First-principles data

At the DFT-r2SCAN level, a Ge-on-Al substitution in Al7InN8 (Cm, monoclinic) (an ordered alloy, on the 4b site with 4 N neighbours at a mean 1.89 Å) shows a QTAIM charge of the Ge atom with the defect in the +1 charge state of 2.05 e.
At the r2SCAN+rVV10 level, a Ge-on-Se substitution in 2H-WSe2 shows a QTAIM charge of the Ge atom with the defect in the -1 charge state of -0.14 e and a QTAIM charge of the Ge atom with the defect in the -2 charge state of -0.21 e.
At the r2SCAN+rVV10 level, a Ge-on-As substitution in AlIn3As4 (P-43m, cubic) (an ordered alloy) shows a QTAIM charge of the Ge atom with the defect in the 0 charge state of -0.87 e and a QTAIM charge of the Ge atom with the defect in the -1 charge state of -0.98 e.
At the r2SCAN+rVV10 level, a Ge-on-As substitution in monoclinic As2Te3 (on the 4i site with 6 Te neighbours at a mean 2.87 Å) shows a QTAIM charge of the Ge atom with the defect in the +1 charge state of 0.41 e and a QTAIM charge of the Ge atom with the defect in the -1 charge state of 0.44 e.
According to DFT-r2SCAN, Ge on Li's site in ferroelectric LiNbO3 (R3c) has a QTAIM charge of the Ge atom with the defect in the +3 charge state of 2.54 e and a QTAIM charge of the Ge atom with the defect in the +1 charge state of 1.46 e.
At the r2SCAN+rVV10 level, Ge on Mo's site in 3R-MoS2 (R3m) shows a QTAIM charge of the Ge atom with the defect in the 0 charge state of 1.25 e, a QTAIM charge of the Ge atom with the defect in the -1 charge state of 1.26 e and a QTAIM charge of the Ge atom with the defect in the -2 charge state of 1.27 e.
According to DFT-r2SCAN, Ge on B's site in BN (F-43m) has a QTAIM charge of the Ge atom with the defect in the +1 charge state of 2.19 e.
At the DFT-r2SCAN level, a Ge-on-Ba substitution in rhombohedral TiBaO3 (R3m, rhombohedral) shows a QTAIM charge of the Ge atom with the defect in the +2 charge state of 2.35 e and a QTAIM charge of the Ge atom with the defect in the 0 charge state of 1.33 e.
At the DFT-r2SCAN level, Ge on Dy's site in Dy2O3 (Ia-3) (on the 8a site with 6 O neighbours at a mean 2.28 Å) shows a QTAIM charge of the Ge atom with the defect in the +1 charge state of 2.43 e and a QTAIM charge of the Ge atom with the defect in the -1 charge state of 1.29 e.
According to DFT-r2SCAN, substitutional Ge in diamond cubic Si (remark: may be far off, from a poor partition) has a QTAIM charge of the Ge atom with the defect in the 0 charge state of -0.39 e.
According to DFT-HSE06, Ge on Mo's site in free-standing monolayer 2H-MoSe2 (remark: such sites, shapes and spins missed their lab check) has a Bader charge of Ge for the defect in charge state -1 of 1.04 e, a μ_spin, net, at charge -2 of 0.0 μ_B, a distance from Ge to the nearest Se atom, charge state q = -2 of 2.54 Å and a Bader charge of Ge for the defect in charge state -2 of 1.09 e.
At the r2SCAN+rVV10 level, a Ge-on-As substitution in zincblende InAs shows a QTAIM charge of the Ge atom with the defect in the 0 charge state of -0.52 e and a QTAIM charge of the Ge atom with the defect in the -1 charge state of -0.57 e.